Simulation summary

r2SCAN+rVV10 predicts that the reaction Hf(OiPr)4 → Hf(OiPr)3* + OiPr* (Hf(OiPr)4 = tetraisopropoxohafnium) on bare TaN(100), cubic phase, distorted (1.54 nm² of surface per supercell) (remark: a structure isn't fully relaxed; the ideal slab's distortion is peculiar to this cell) has a QTAIM charge of the reacting Ta atom at the transition state of 1.77 e, a QTAIM charge of the reacting Hf atom at the transition state of 2.41 e and a QTAIM charge of the reacting O atom at the transition state of -1.21 e.